We ran transition-state theory on rev-vdW-DF2//r2SCAN+rVV10 on the reaction [C2H5O]* + HfCp(NMe2)3 → NMe2* + [C2H5O]Hf(C5H5)(NMe2)2 (HfCp(NMe2)3 = (cyclopentadienyl)tris(dimethylamido)hafnium) at a full inhibitor layer of ethanol (bound by EtOH → C2H5O* + ½ H2; 5.7 per nm²), less one molecule per cell, on bare Ru(0001) (1.57 nm² cell, gas at 10 Pa) (remark: not checked against measurements; from a constrained structure, not a true saddle; the products lie above the transition state; with estimated vibrations) and found that its Arrhenius activation energy of the reaction from the adsorbed state at 250 °C is 0.92 eV, its log10 of the surface reaction rate constant relative to the adsorbed state, k in s⁻¹, T = 250 °C is -0.5, its base-10 logarithm of the reverse rate coefficient in s⁻¹ at 250 °C is 5.9 and its log10 of the reactive sticking coefficient at 250 °C is -15.0.
When N2 as a molecular interstitial in an amorphous oxide with cation composition In:Ga = 3:1 (site beside a cavity, molecular N2 when q = 0, metal-bonded through only one N, N–In bond length 2.40 Å, n-type limit with E_F at the CBM, vs. N2 gas) is calculated with HSE06 (relaxed in HSE06) (remark: a learned potential made the glass; not checked against measurements; without dispersion; one site in one model; includes a lasting rearrangement of the glass), the defect formation energy, q = 0 is 1.85 eV.
When the gas-phase dissociative ionization e⁻ + GaF3(SMe2) → GaF2(SMe2) + F⁺ + 2 e⁻ is calculated with B2GP-PLYP-D3(BJ)//ωB97X-D3(BJ) (remark: not checked against measurements), the 0 K thermochemical threshold energy is 22.92 eV.
When C2H5 on the Ni/Si-terminated NiSi(010) surface (b < a < c setting) is calculated with rev-vdW-DF2 (remark: this method missed its lab check), the ΔE_f [CH4(g)/H2(g) reference] is 0.37 eV.
When gaseous SnH(NH2) (name: amidohydridotin) is calculated with binary-encounter-Bethe (BEB) theory on Hartree-Fock orbitals with an ωB97M-V threshold (remark: not checked against measurements), the total electron ionization cross section at 70 eV is 7.38 Å², the total electron ionization cross section at 100 eV is 6.86 Å², the total electron ionization cross section at 200 eV is 5.11 Å², the total electron ionization cross section at 500 eV is 2.87 Å² and the total electron ionization cross section at 1000 eV is 1.71 Å².
When a polar o-phase (Pca21) Hf0.5Zr0.5O2 (011) film with 8 layers of metal ions and vacuum on both sides (polarization along c, Hf and Zr on alternating planes, (1×2) surface cell of 75 Å² with 1 extra F⁻ on the positive side and 1 F on O sites on the negative side) is calculated with r2SCAN on r2SCAN+rVV10 geometries (remark: not checked against measurements; includes the effect of the field from its faces' net charge; rough, as the bare film leaves this phase), the energy of reaction of HF with the clean slab to give surface charges and H2O, per charge pair (negative if downhill) is -1.037 eV.
When the reaction [C4H7O2]* + Hf(NMe2)4 → NMe2* + [C4H7O2]Hf(NMe2)3 (Hf(NMe2)4 = tetrakis(dimethylamido)hafnium) at a full inhibitor layer of butanoic acid (bound by nPrCOOH + NH2* → C4H7O2* + NH3; 4.3 per nm²), less one molecule per cell, on amorphous Si3N4, surface groups: 4.3 NH2/nm² + 4.3 NH/nm² (1.16 nm² surface unit cell) is calculated with r2SCAN+rVV10 (remark: one patch of a glass that a learned potential made; the slab has a lower form), the transition-state Bader charge of the reacting Si atom is 3.14 e, the transition-state Bader charge of the reacting O atom is -1.39 e, the transition-state Bader charge of the reacting Hf atom is 2.46 e and the transition-state Bader charge of the reacting N atom is -1.20 e.
When the gas-phase dissociative electron attachment e⁻ + OsCp → Os + Cp⁻ is calculated with CCSD(T)//ωB97X-D3(BJ) (remark: not checked against measurements; some of this molecule's thresholds have a large triples correction; a structure keeps a stray imaginary mode), the 0 K thermochemical threshold energy is 1.60 eV.
We ran rev-vdW-DF2 on the reaction MoCp2* → Mo(Cp)* + (Cp)* on Mo(111) (remark: this method missed its lab check) and found that its E_a from the adsorbed reactant is 0.53 eV.
We ran a collision-limit estimate on ωB97M(2)//PBE0-D3(BJ) on the gas-phase reaction InEt2(hmds) → InEt2 + hmds (hmds: bis(trimethylsilyl)amido) (remark: not checked against measurements) and found that its log₁₀ of the upper-bound high-pressure-limit rate coefficient in s⁻¹ at 200 °C is -18.8, its log₁₀ of the upper-bound high-pressure-limit rate coefficient in s⁻¹ at 300 °C is -11.8 and its log₁₀ of the upper-bound high-pressure-limit rate coefficient in s⁻¹ at 400 °C is -6.8.
When Ge migration by the interstitial mechanism in CoSi2 (Fm-3m) is calculated with RPBE on r2SCAN geometries (remark: not checked against measurements; a lower, disordered structure isn't counted), the migration energy for three-dimensional diffusion is 2.65 eV and the highest saddle-point energy along the Ge diffusion path relative to bulk Ge is 4.62 eV.
When an N atom (in C8H20HfN2; bonded to 2 C and Hf, and to Hf of the surface) of the adsorbed product of the step O-H* + O-Hf(NEt2)3* → (O)2Hf(NEt2)2* + HNEt2 (earlier: Hf(NEt2)4 binds at O-H and loses NEt2 as HNEt2) on surface-hydroxylated m-HfO2(-111) (2.3 OH_t and 2.3 OH_br per nm²) (θ = 0.76 nm⁻²) is calculated with HSE06 ΔSCF on r2SCAN+rVV10 geometries (remark: not checked against measurements; the product may have lower forms), the core-level N 1s binding-energy shift (relative to N bonded to 2 C and Hf in gaseous Hf(NEt2)4) is 0.26 eV.
We ran PBEsol + Landauer transport on the Σ19 (331)[1-10] symmetric tilt grain boundary in rock-salt ZrN (remark: the same calculation in r2SCAN missed its lab check on pure metals' clean boundaries) and found that its Sharvin-corrected specific resistance is 1.11 fΩ m², its average electron reflection coefficient is 55.9 % and its area-normalised Landauer conductance, G/A is 0.5046 ×10¹⁵ S/m².
When the gas-phase dissociative electron attachment e⁻ + Mo(NtBu)2F2 → Mo(NtBu)F2 + NtBu⁻ is calculated with r2SCAN-D4//ωB97X-D3(BJ) (remark: not checked against measurements; the double hybrid and the other functionals disagree), the 0 K thermochemical threshold energy is 4.33 eV.
We ran r2SCAN+rVV10 on wurtzite GaN co-doped with Ca (8.33% of cation sites) and Hf (8.33% of cation sites) (fully relaxed, single Ga40Ca4Hf4N48 SQS) and found that its mean Z*_⊥(N), perpendicular to c is -2.70 e and its average cc component of the Born effective charge tensor of N is -2.87 e.
When the reaction Ir(CH2CHCH2)2* → Ir(CH2CHCH2)(CH2CHCH)* + H* on Al/Ir-terminated IrAl(110) is calculated with harmonic transition-state theory on rev-vdW-DF2 (remark: this method missed its lab check on barriers; a bond is so stretched that an adsorbate may be little more than its pieces), the base-10 logarithm of the forward reaction rate constant in s⁻¹ at 200 °C is 12.6, the base-10 logarithm of the forward reaction rate constant in s⁻¹ at 300 °C is 12.6 and the base-10 logarithm of the forward reaction rate constant in s⁻¹ at 400 °C is 12.6.
When neutral aqueous hydrolysis of Si(OSiH3)3–OH (a cluster mimicking SiO2) at the Si–O bond (pure water, 3 explicit water molecules added, via the associative pathway) is calculated with ωB97M-V/C-PCM//B3LYP-D4 (remark: this method missed its lab check; in ωB97M-V/SMD it lies below a neighboring minimum, so is no barrier from that side), the free energy of the Si–O bond-forming transition state TS1 relative to the isolated reactants at 25 °C is 57.0 kJ/mol, the ΔG of TS2 vs. separated reactants (H transfer, 25 °C) is 83.6 kJ/mol, the ΔG(TS3, H transfer) vs. separated reactants at 25 °C is 81.3 kJ/mol and the free energy of the Si–O bond-breaking transition state TS4 relative to the isolated reactants at 25 °C is 51.7 kJ/mol.
We ran ωB97M-V/SMD//B3LYP-D4 on the first transition state in the aqueous cleavage of the Si-N bond of Si(NH2)2F-NHSiH3 (a cluster model of silicon nitride) by HF with HCl (3 further explicit waters, etchant at 1 mol/L, its parts already together, associative path; at this point: Si-F forms and H transfer) and found that its Si-N Wiberg bond order (bond to the leaving group) is 0.83, its net atomic charge of the silicon centre from intrinsic atomic orbitals is 1.89 e, its leaving-nitrogen IAO charge is -1.20 e and its Wiberg index of the developing Si···F bond is 0.09.
We ran DFT (r2SCAN) on 1/6[11-2](111) slip in zinc selenide (F-43m, #216) (glide set) (remark: not checked against measurements) and found that its unstable stacking-fault energy, relaxed only along the normal is 714 mJ/m², its fraction of the full slip at which the generalized stacking fault energy peaks, relaxed only along the normal is 0.5, its τ_max (relaxed only along the normal) is 10.30 GPa and its generalized stacking fault energy (GSFE) at the end of the slip path, relaxed only normal to the fault plane is 18.8 mJ/m².
We ran r2SCAN with semicore states on an In atom (bonded to 4 O at 2.04 to 2.08 Å) in amorphous InGaZnO4 generated with a cooling rate of 270 K/ps (melt-quench model no. 5, without defects) (remark: such values missed their lab check, which had only other elements; a learned potential made the glass) and found that its C_Q(¹¹⁵In) is -305 MHz.
We ran DFT (PBEsol) on wurtzite Al0.83Sc0.17N containing 8.33 at.% lutetium relative to total cations (fully relaxed, single Al36Sc8Lu4N48 SQS) (remark: the same calculation in r2SCAN+rVV10 missed its lab check) and found that its kt2 (electromechanical coupling) is 17.0 %.
When the gas-phase dissociation InCl2(OSiH3) → InCl2 + SiH3O is calculated with CCSD(T)//ωB97X-D3(BJ) (remark: not checked against measurements), the bond dissociation energy D_0 is 3.81 eV.
When intact adsorbed O2 on pristine (001) facet of C54-type TiSi2 (θ = 0.64 nm⁻²) is calculated with r2SCAN on r2SCAN+rVV10 geometries (remark: the thin slab distorts; the surface is metastable, as it has a lower form; at best metastable, as a reacted form is lower), the work function of the adsorbate-covered surface is 4.05 eV.
When interstitial Cl in NiSi2 (Fm-3m) is calculated with RPBE (remark: not checked against measurements; the real crystal may never be dilute in its defects; a host atom left its site as it relaxed; may depend on the cell's size), the formation energy relative to the most stable Cl site in the extreme Ni-rich limit, where a native defect has zero formation energy is 2.45 eV, the formation energy relative to the most stable Cl site in the extreme Si-rich limit, where a native defect has zero formation energy is 1.80 eV and the formation energy above that of the most favorable Cl site, for chemical potentials at the middle of their allowed range is 2.13 eV.
We ran ωB97M-V//ωB97X-D3(BJ) on gaseous SiH2(OH) (name: dihydrido(hydroxo)silicon) (remark: not checked against measurements) and found that its vertical IP is 8.19 eV, its adiabatic ionization potential is 7.17 eV, its vertical electron affinity EA_v is 0.57 eV, its adiabatic EA is 1.24 eV and its vertical detachment energy of the anion is 1.92 eV.
We ran HSE06 ΔSCF on r2SCAN geometries on an Ir substitutional on Zr in monoclinic zirconia (charge -1, atom: O with 1 Ir at 2.02 Å and 2 Zr at 2.04 to 2.09 Å, 2.0 Å from the defect) (remark: such values missed their lab check) and found that its ΔE_B(O 1s) relative to the same site in the perfect lattice is 0.16 eV and its O 1s core-level shift with respect to the site-averaged pristine bulk value is -0.09 eV.
When an interstitial H defect in the near-interface region of a HfO2/SiO2/Si0.75Ge0.25(001) stack with the Si0.75Ge0.25 strained to match Si (1.0 Å into the Si0.75Ge0.25 from interface 1, the upper (001) face of Si0.75Ge0.25 against SiO2, bonded to 2 Si at charge +1, bonded to 1 Si at charge -1, Fermi level at the VBM of Si0.75Ge0.25, against H2 molecules) is calculated with DFT (r2SCAN) (remark: one site in one model; probably a metastable form; its depth differs with its charge; not checked against measurements), the formation energy (q = -1) is 1.45 eV.
We ran ωB97M-V without VV10//ωB97X-D3(BJ) on gaseous GaMe3(PH3) (name: trimethyl(phosphine)gallium) (remark: not checked against measurements) and found that its mean static electronic polarizability ⟨α⟩ is 14.9 Å3.
We ran r2SCAN on r2SCAN+rVV10 geometries on a Cl atom (bonded to Al of the surface; accepting 4 H bonds from N) of reacted SiCl4 (split into Cl3H2NSi (with NH2 from the slab, with no bond to the surface) and Cl (on Al)) on NH2/NH3-terminated AlN(0001) (3:1, one adsorbate on each top Al atom) (θ = 1.00 nm⁻²) (remark: the slab has an unscreened polarization field; other products may be lower) and found that its net Bader charge of the chlorine atom in the ground state is -0.81 e, its Cl Bader charge (core-hole state, incl. hole charge) is -0.04 e and its gain in QTAIM electron population of the adsorbate due to the core hole (exaggerates the charge transfer) is 0.18.
We ran rev-vdW-DF2 on the MoF2 adsorbate on the mixed molybdenum/nitrogen termination of beta-Mo2N(001) and found that its shortest bond between an Mo atom of the adsorbate and an Mo atom of the surface is 2.30 Å, its shortest F-Mo distance (adsorbate F, surface Mo) is 2.15 Å and its adsorbate Mo–F bond length is 2.02 Å.
We ran r2SCAN+rVV10 on the reaction C2H5O* → C2H4O + H* at a full inhibitor layer of ethanol (bound by EtOH + OH* → C2H5O* + H2O; 3.4 per nm²) on OH-terminated a-MoO3 (4.1 OH/nm²) as a model for molybdenum native oxide (1.46 nm² surface unit cell) (remark: this method missed its lab check on layers' densities and losses; from a constrained structure, not a true saddle; one patch of a glass that a learned potential made) and found that its reaction barrier is 1.17 eV.
When gas-phase ligand exchange between In(CH3)3 and SiH2I2 to form In(CH3)2I and SiH2ICH3 is calculated with transition-state theory with Eckart tunneling on PBE0-D3(BJ)//ωB97X-D3(BJ) (remark: not checked against measurements), the base-10 logarithm of the limiting high-pressure rate constant k_∞ in cm³ molecule⁻¹ s⁻¹ at 100 °C is -24.2, the base-10 logarithm of the limiting high-pressure rate constant k_∞ in cm³ molecule⁻¹ s⁻¹ at 200 °C is -22.4, the base-10 logarithm of the limiting high-pressure rate constant k_∞ in cm³ molecule⁻¹ s⁻¹ at 300 °C is -21.2 and the base-10 logarithm of the limiting high-pressure rate constant k_∞ in cm³ molecule⁻¹ s⁻¹ at 400 °C is -20.4.